r2SCAN meta-GGA gives ScPS2Se2 [No. 1] an energy of formation of -0.91 eV per atom. PET-OMat-S+D3(BJ) (machine-learned potential) predicts that Al2Ga3P4As [No. 160] has a volume of 20.7 Å³ per atom. r2SCAN meta-GGA predicts that SnIrFeMo [No. 160] has a calculated band gap of 0.00 eV. r²SCAN+rVV10 predicts that MoGeO2 [P3m1] (on the lattice of MoSnO2) has a mean distance to the nearest neighbour of 2.032 Å and a mean distance from the Ge site to its first shell of neighbours of 1.980 Å. CAM-B3LYP predicts that GaKGeO4 [No. 5] has a calculated band gap of 7.76 eV. HSE06 hybrid DFT gives Be3MgSeTe3 [No. 38] an energy of formation of -0.57 eV per atom. HSE06 hybrid DFT predicts that AlMnLa3S7 [No. 173] (spins alternating (0001) planes) (remark: doubtful: it includes the strain energy of another functional's geometry) has an energy relative to the ferromagnetic start of -73.66 meV per Mn atom. r²SCAN+rVV10 predicts that CO2 [No. 136] (at 4 GPa) has a mean electron mass of 0.78 electron masses.